Formula & System & Functional & Remark & Result \\
\hline
InGaZnO$_4$ quenched into the amorphous state at 270 K ps⁻¹ & O atom (bonded to 1 In and 3 Zn; 3.70 Å from the defect) at an O vacancy holding one H (charge -1; as H on metal; the missing O was bonded to 2 In and 1 Ga; nearest metals Zn at 1.7 Å, In at 2.0 Å, In at 2.5 Å, Zn at 3.0 Å and Ga at 3.5 Å) & HSE06 on r2SCAN geometries & such values missed their lab check; a learned potential made the glass; it may ionize in a larger cell; metals trap two of the electrons, and in HSE06 such forms are almost never as stable as charge +1 & ¹⁷O C_Q 2.61 MHz \\
low quartz (silica) & aluminum dopant on a silicon site paired with a carbon dopant on a silicon site (AlSi–CSi), charge 0, C1 symmetry, local vibrational mode: the 2nd highest of 2 & DFT-r2SCAN & - & mode kinetic energy fraction on the defect C 0.66; fraction of the mode's kinetic energy on one O atom 1.31 Å from the defect C atom 0.13; fraction of the mode's kinetic energy on one O atom 1.30 Å from the defect C atom 0.13; angle of the mode eigenvector to the crystallographic c axis at the defect's carbon atom 53 deg \\
0.25 ML O(hcp)-(2×2)/Ru(0001) + 11.9 Cl(ads) per nm² & removal of one surface atom as RuO2Cl2(g), 1.01 nm² supercell & RPBE//r2SCAN+rVV10 & not checked against measurements; a rebuilt layer, which a real surface needn't reach; an upper bound & energy of removal at the most favourable site found, using surface ligands where any are needed 1.14 eV \\
amorphous HfO2 with 6.7 OH per nm² & reaction O-H* + HfCl4 → O-HfCl3* + HCl at a full inhibitor layer of trimethoxy(phenyl)silane (bound by SiPh(OMe)3 + H* → SiC8H11O2* + CH4O; 2.5 per nm²), 1.19 nm² cell & r2SCAN+rVV10 & not checked against measurements; an unconfirmed saddle; one patch of a glass that a learned potential made; other bonds change too & transition-state energy relative to the separated reactants 0.39 eV; surface reaction barrier starting from the adsorbed state 1.38 eV; ΔE‡ shift of the TS level by the inhibitor (inhibited − uninhibited, best site on each) 2.03 eV \\
Zr(NMe2)4 adsorbed on Si(100)-(2×1), with one F on each dimer atom & not dissociated, surface concentration 0.85E14 cm-2 & rev-vdW-DF2//r2SCAN+rVV10 & not checked against measurements; at best metastable, as a reacted form is lower in r2SCAN+rVV10 & E$_{ad}$ (negative values indicate attraction to the surface) -1.30 eV \\
C-covered fcc Ir(111), 7.8 C atoms nm⁻², random deposition followed by annealing & 2 structures sampled and averaged, surface repeat unit of 102 Å² & PBEsol+SOC + Boltzmann transport & the same calculation in r2SCAN missed its lab check & 1 − p, with p the Fuchs specularity parameter (0 for specular reflection) 0.847; dρ/d(1/t) per surface in the thick-film limit 5.28 μΩ cm nm \\